Calculated properties

We ran MS1 on monoclinic PbCd2SeS2 (Cm) (remark: doubtful: the cell and its end members may not have kept one structure) and found that its energy of mixing from PbCd2S3 and PbCd2Se3 in the Imm2 structure is 0.746 meV/atom.